Calculated properties

r²SCAN+rVV10 predicts that the etch step *AlF + HF(g) → *AlF-F + H (on 1 N) (HF splitting its H-F bond) on AlN(10-10) with each surface Al terminated by one F and each surface N by one H (0.93 nm² cell) has a r(Al–F) (newly formed bond, product) of 1.67 angstrom.